Simulation summary

PBE run on TaV3O8 (space group Cmmm) finished: electronic DOS in a window of about ±0.4 eV centered on the Fermi energy = 0.444 states/eV per atom, spin polarization near the Fermi level = 96.56 %, largest on-site spin moment = 1.094 μB
r²SCAN run on MgCo6Ge6 (space group P6/mmm) finished: electronic DOS in a window of about ±0.4 eV centered on the Fermi energy = 0.437 states/eV per atom
AM05 run on CoAgCu (space group P3m1, No. 156), shear strain of +1.5% between the [112̄0] and [0001] directions finished: electronic DOS in a window of about ±0.4 eV centered on the Fermi energy = 0.869 states/eV per atom, largest on-site spin moment = 1.618 μB
PBEsol run on Ba₂MnCdO₄ (space group P4/mmm, No. 123), +1.2% (001) biaxial strain finished: electronic DOS in a window of about ±0.4 eV centered on the Fermi energy = 0.140 states/eV per atom, largest on-site spin moment = 2.353 μB, energy difference ΔE with respect to the unstrained lattice = 2.677 meV atom⁻¹, direction-averaged in-plane stress σip (positive for tension) = 2.217 GPa
BLYP run on ordered CuS₀.₅Se₀.₅ (space group P3m1, No. 156), -2.25% (0001) biaxial strain finished: electronic DOS in a window of about ±0.4 eV centered on the Fermi energy = 0.380 states/eV per atom, energy difference ΔE with respect to the unstrained lattice = 8.085 meV atom⁻¹, direction-averaged in-plane stress σip (positive for tension) = -2.883 GPa
r2SCAN+rVV10 run on InB₅N₄P₂ (space group Amm2, No. 38) finished: electronic DOS in a window of about ±0.4 eV centered on the Fermi energy = 0.119 states/eV per atom
LDA run on IrNi₃Si₈ (space group Cmmm, No. 65) finished: electronic DOS in a window of about ±0.4 eV centered on the Fermi energy = 0.246 states/eV per atom
r2SCAN+D3(BJ) run on TaWMo2Se8 (space group Pmm2), +0.75% biaxial strain in the (010) plane finished: electronic DOS in a window of about ±0.4 eV centered on the Fermi energy = 0.224 states/eV per atom, energy difference ΔE with respect to the unstrained lattice = 1.526 meV atom⁻¹, direction-averaged in-plane stress σip (positive for tension) = 1.639 GPa
PBE run on Hf2Zr3MoN6 (space group Cm) finished: electronic DOS in a window of about ±0.4 eV centered on the Fermi energy = 0.365 states/eV per atom
PBE+D3(BJ) run on NbMo₃S₈ (space group P6̄m2, No. 187), -3% (0001) biaxial strain finished: electronic DOS in a window of about ±0.4 eV centered on the Fermi energy = 0.196 states/eV per atom, energy difference ΔE with respect to the unstrained lattice = 29.78 meV atom⁻¹, direction-averaged in-plane stress σip (positive for tension) = -9.189 GPa
PBE run on HfV5CN5 (space group P3m1), -1.2% biaxial strain in the (0001) plane finished: electronic DOS in a window of about ±0.4 eV centered on the Fermi energy = 0.619 states/eV per atom, energy difference ΔE with respect to the unstrained lattice = 4.434 meV atom⁻¹, direction-averaged in-plane stress σip (positive for tension) = -6.146 GPa
r2SCAN+D3(BJ) run on LaSi6 (space group Cmcm) finished: electronic DOS in a window of about ±0.4 eV centered on the Fermi energy = 0.388 states/eV per atom